Calculated properties

Within LDA, BeSnPAs (space group I212121) is found to have a computed smallest valence-to-conduction band gap at the same k-point of 0.755 eV.

Pb4SSeTe2 (space group Fmmm, #69) was studied in HSE06, where its formation energy per atom equals -0.50 eV per atom.